Simulation summary

hcp rhodium (under uniaxial strain of +1.6% in the [11-20] direction) was studied in PET-OMat-S (machine-learned potential), where its strain-induced change in total energy equals 3.418 meV per atom and its σ_uniaxial (tensile > 0) equals 4.690 GPa. Ta3NbAs3P (C2) ((001) in-plane biaxial strain of +2.4%) was studied in PBE, where its strain-induced change in total energy equals 23.21 meV per atom and its mean in-plane normal stress in the tension-positive convention equals 8.642 GPa. Within PET-OMat-S (machine-learned potential), lutetium nitride (Fm-3m) ((001) in-plane biaxial strain of -0.8%) is found to have a strain-induced change in total energy of 2.063 meV per atom and a mean in-plane normal stress in the tension-positive convention of -3.179 GPa. Within GFN1-xTB (tight binding), ordered Ge0.5Si2.5N4 (Pm) (biaxially strained by -3.6% in the (100) plane, cell otherwise fixed) is found to have a strain-induced change in total energy of 44.23 meV per atom and a mean in-plane normal stress in the tension-positive convention of -18.32 GPa. Within CHGNet 0.3.0 (machine-learned potential), SRO (Imma) ((001) in-plane biaxial strain of -1.5%) is found to have a strain-induced change in total energy of 3.062 meV per atom and a mean in-plane normal stress in the tension-positive convention of -2.656 GPa. Within MACE-MPA-0 (machine-learned potential), gamma-titanium aluminide ((100) in-plane biaxial strain of +1.2%) is found to have a strain-induced change in total energy of 3.595 meV per atom and a mean in-plane normal stress in the tension-positive convention of 2.929 GPa. Sn2Si3CGe4 (Imm2) ((001) in-plane biaxial strain of +1%) was studied in PET-OMAD-S (machine-learned potential), where its strain-induced change in total energy equals 1.482 meV per atom and its mean in-plane normal stress in the tension-positive convention equals 1.105 GPa. InGa7PAs7 (Cm) (biaxially strained by +3% in the (001) plane, cell otherwise fixed) was studied in MACE-MPA-0+D3(BJ) (machine-learned potential), where its strain-induced change in total energy equals 20.02 meV per atom and its mean in-plane normal stress in the tension-positive convention equals 4.205 GPa.